DFT results

- Ti2AgAl3 (Cmmm): DFT-PBEsol bulk modulus B 119 GPa
- MgScCuP2 (P3m1): AM05 electronic DOS in a window of about ±0.2 eV centered on the Fermi energy 0.094 states/eV per atom